Calculated properties

r²SCAN gives CsK(NO3)2 (C2/c) a mean atomic volume of 18.5 Å³ per atom.

r2SCAN+U gives FrAmW2O8 (P-1) a mean atomic volume of 14.6 Å³ per atom.